Simulation summary

hcp Ru (10-12)[1-210] symmetrical tilt grain boundary containing Al, substituting for Ru, 5.84 solute atoms per nm² by DFT-r2SCAN -> closest Al-Ru approach 2.54 Å, shortest Al–Al interatomic distance 2.70 Å, Bader charge of the Al solute 2.12 e, normal expansion relative to the clean grain boundary -0.10 Å